Q: What does r²SCAN+rVV10 give for a free-standing (001) slab of monoclinic (P21/c) HfO2 with 4 cation layers (with 2 × (O replaced by 2 F) on each face per 26 Å² cell) (remark: not checked against measurements)?
A: The spacing between cation layers 1 and 2 (counted from the surface, mean of both faces) is 2.633 Å and the spacing between cation layers 2 and 3 (counted from the surface, mean of both faces) is 2.596 Å.

Q: What does r²SCAN+rVV10 give for a vacuum-separated Hf0.5Zr0.5O2 (101) slab containing 5 cation planes and constructed from the tetragonal structure (space group P42/nmc) (indexed on a 3.6 × 3.6 × 5.2 Å cell, Hf and Zr in alternate planes, with 2 H2O taken up on each face per 45 Å² cell) (remark: not checked against measurements; it may have no barrier to the lower form; sensitive to the arrangement of H; only metastable)?
A: The spacing between cation layers 1 and 2 (counted from the face with the higher vacuum level) is 2.952 Å, the spacing between cation layers 2 and 3 (counted from the face with the higher vacuum level) is 2.956 Å, the spacing between cation layers 3 and 4 (counted from the face with the higher vacuum level) is 2.968 Å and the spacing between cation layers 4 and 5 (counted from the face with the higher vacuum level) is 3.028 Å.

Task: estimate the r²SCAN+rVV10 result for a free-standing (100) slab of monoclinic (P21/c) ZrO2 with 6 cation layers (with 4 H2O taken up on each face per 28 Å² cell) (remark: not checked against measurements; some molecules are loosely bound and turn easily; sensitive to the arrangement of H).
Answer: spacing between cation layers 1 and 2 (counted from the face with the higher vacuum level) 2.263 Å, spacing between cation layers 2 and 3 (counted from the face with the higher vacuum level) 2.800 Å, spacing between cation layers 3 and 4 (counted from the face with the higher vacuum level) 2.264 Å, spacing between cation layers 4 and 5 (counted from the face with the higher vacuum level) 2.802 Å and spacing between cation layers 5 and 6 (counted from the face with the higher vacuum level) 2.264 Å